| Compound | Case | Method | Remark | Result |
|---|---|---|---|---|
| CH3N(CH2)CH2* on Al-terminated NiAl(100) | - | rev-vdW-DF2 | this method missed its lab check | E_f [CH4(g)/NH3(g)/H2(g) reference] 1.11 eV |
| gas-phase abstraction SiH(N(CH3)2)3 + Br → SiH(N(CH2)(CH3))(N(CH3)2)2 + HBr | - | ωB97X-D3(BJ) | - | length of the first reactant's carbon–hydrogen bond undergoing reaction 1.10 angstrom; Mayer's bond order for the reacting carbon-hydrogen bond in the first-listed reactant 0.95; Hirshfeld atomic charge of the carbon at the reaction centre in the first reactant -0.06 e |
| bare GaAs(110) | C atom (bonded to H and 2 C; C-C 1.38 to 1.41 Å) of intact adsorbed Pt(MeCp)Me3, coverage 0.74 per nm² | HSE06 ΔSCF on r2SCAN+rVV10 geometries | its lab check passed, but had no case like this; partly dissociated, with a bond stretched by over 18% | C 1s core ionization energy (relative to the vacuum level of the surface with no adsorbate, calibrated using one experimental peak) 288.85 eV |
| added fluorine atom in amorphous W2C | averaged over structural models, half occupation of the deepest site at equilibrium with ideal-gas F2 | PBEsol on rescaled r2SCAN geometries | not checked against measurements; the glass itself settled at a site, which makes this unsure; a most stable site has a host atom moved to another place, and a lower one may have been missed; the search's rougher settings may have chosen the wrong site or path; a learned potential made the glass | common logarithm of the gas pressure p (bar) at 25 °C -50.6; common logarithm of the gas pressure p (bar) at 100 °C -38.7; common logarithm of the gas pressure p (bar) at 400 °C -17.7 |
| Si-rich hydrogenated amorphous silicon nitride (a-SiN:H, 13 at.% H, Si52N56H16 supercell) | reaction Si-H + NH3 → Si-NH2 + H2 of one molecule with one Si-H bond, averaged over 3 representative bonds | r2SCAN+rVV10 | barely checked against measurements; the glass is a bond-switching model; probably about 0.2 eV too low, to judge by coupled cluster on molecules; at some sites a higher saddle may lie on the way | reaction barrier measured from the free molecule and the empty glass 1.41 eV |
| clean β-Mo2N (001) surface | ordered monolayer of the phosphonic acid C4H11O3P (R-PO(OH)2 → RPO3H* + ½ H2, R = butyl), molecules packed at 3.69 per nm², 2 to a cell | r2SCAN+rVV10 on rev-vdW-DF2 geometries | not checked against measurements; r2SCAN+rVV10's magnetism here may be an artefact; the uncoated surface has a lower, rebuilt form; protons moved, so the layer isn't quite the equation's product | energy change per molecule on reaction of the gas with the uncoated surface (negative if energy is released) -3.79 eV |
| Te-doped 2H-MoS2 (P63/mmc) with 2.08% of S sites substituted (7.7×10²⁰ cm⁻³) | bulk layered material, neutral dopants in a periodic supercell, r2SCAN+rVV10 lattice constants of the pristine host | r2SCAN+rVV10 | not checked against measurements | ⟨Δa/a⟩ expected on full cell relaxation 0.397 %; c-axis strain εc for an unconstrained cell 0.808 %; strain ⊥ c expected on cell optimisation 0.191 %; relative change in lattice parameter per unit dopant concentration 5.16 Å3; calculated band gap change due to dopant-induced lattice strain alone 0.040 eV |
| α-cristobalite SiO2(101) with 4.9 single silanols per nm² | band of the O-H stretch of hydrogen-bonded OH bonded to Si (one mode per cell) at the reacting site before the step O-Ru(EtCp)* + N2H4 → O-Ru(NHNH2)* + EtCpH (earlier: Ru(EtCp)(dmpd) binds at O-H and loses dmpd as Hdmpd; dmpd = 2,4-dimethylpentadienyl), 1.6 nm² cell | r2SCAN+rVV10 | not checked against measurements | per-cell infrared absorption intensity for light polarized normal to the surface 20 km/mol |